DFT results

Calculations on Mn3CoGa4 (P4/mmm) (on the lattice of Mn3CoAl4) with GGA-PBEsol yield a total magnetic moment per atom of 0.85 μ_B/atom.